First-principles data

We ran r2SCAN+rVV10 on a neutral Zr vacancy in Zr4Ni7Ge6 (Im-3m) (34-atom cell) and found that its average DOS within approximately ±0.4 eV of the Fermi level is 0.678 states/eV per atom.

When the neutral Ca vacancy (V_Ca) (16-fold site) in Ca₃Ni₇Pt₂ (R3̄m) (36-atom cell) is calculated with r²SCAN, the average DOS within approximately ±0.4 eV of the Fermi level is 0.864 states/eV per atom, the spin polarisation in the vicinity of the Fermi level is -46.12 % and the maximum atom-resolved spin moment is 0.521 μB.

We ran r²SCAN on C₃Nb₃Zr (R3m) and found that its average DOS within approximately ±0.4 eV of the Fermi level is 0.519 states/eV per atom.

We ran HSE06 on ScTe (Fm-3m) and found that its average DOS within approximately ±0.4 eV of the Fermi level is 0.588 states/eV per atom.

When S on the O site (S_O) in Cu₂La₄O (I4/mmm) (1 in 5) is calculated with HSEsol, the average DOS within approximately ±0.4 eV of the Fermi level is 0.673 states/eV per atom.

We ran OFR2 on AsLa₂Te (R3̄m) and found that its average DOS within approximately ±0.4 eV of the Fermi level is 0.452 states/eV per atom.

We ran r²SCAN on MnPtTe₄ (P2/m) and found that its average DOS within approximately ±0.4 eV of the Fermi level is 0.416 states/eV per atom, its spin polarisation in the vicinity of the Fermi level is 10.57 % and its maximum atom-resolved spin moment is 3.392 μB.

We ran r²SCAN on GdOSn (P4/nmm) (remark: doubtful) and found that its average DOS within approximately ±0.4 eV of the Fermi level is 0.223 states/eV per atom.